First-principles data

HSE06 predicts that a neutral Hf vacancy (site 2 of 3) in Hf5In3 in Cmmm (32-atom cell, In-rich) (remark: doubtful: it includes the strain energy of another functional's geometry) has a formation enthalpy of 1.67 eV.
r2SCAN+D3(BJ)-ATM predicts that the neutral Ca self-interstitial (Ca_{i}) in CaSc2In9 in P4/mmm (24-atom supercell, elemental reference states) has a formation enthalpy of 2.16 eV.
r2SCAN+rVV10 gives a neutral S-on-Se antisite defect (S_{Se}) in CaAl2S2Se2 in Cccm (56-atom supercell, elemental reference states) a formation enthalpy of -0.52 eV.
TM predicts that a neutral Au-site vacancy (V_{Au}) in AuGeAs2 in I-42d (32-atom supercell, elemental reference states) (remark: doubtful: it includes the strain energy of another functional's geometry) has a formation enthalpy of 0.71 eV.
r2SCAN predicts that a neutral P-site vacancy (V_{P}) (next to 3 Al and 1 In) in ordered In0.5Al0.5P0.5Sb0.5 in R3m (32-atom supercell, elemental reference states) (remark: doubtful) has a formation enthalpy of 2.18 eV.
HSE06+D3(BJ) predicts that a neutral Se-on-Te antisite (site 1 of 4) in HfZrSe2Te2 in Pm (24-atom cell, from the pure elements) (remark: doubtful: it includes the strain energy of another functional's geometry) has a formation enthalpy of -0.64 eV.
vdW-DF2 gives a neutral Sc-on-Au antisite defect (Sc_{Au}) (site 1 of 2) in ScAuO3 in Cmmm (30-atom supercell, elemental reference states) (remark: doubtful: it includes the strain energy of another functional's geometry) a formation enthalpy of -9.46 eV.
MACE-MPA-0 (machine-learned potential) predicts that a neutral Ge-on-Se antisite (site 2 of 4) in Sc2GeSe4 in R3m (28-atom cell, from the pure elements) (remark: doubtful: it includes the strain energy of another functional's geometry) has a formation enthalpy of 3.40 eV.
r2SCAN gives a neutral Rh-on-Au antisite in Mg2RhAu in Fm-3m (32-atom cell, from the pure elements) a formation enthalpy of -0.18 eV.
r2SCAN+SOC predicts that a neutral Pt-site vacancy (V_{Pt}) in MgScRhPt in F-43m (32-atom supercell, elemental reference states) has a formation enthalpy of 2.66 eV.
MACE-MPA-0 (machine-learned potential) predicts that neutral interstitial H (H_{i}) in SrPtO3 in Cmcm (30-atom supercell, elemental reference states) has a formation enthalpy of -0.31 eV.
PBEsol predicts that a neutral He interstitial in SrMg7Al5 in Cm (26-atom cell, from the pure elements) has a formation enthalpy of 1.71 eV.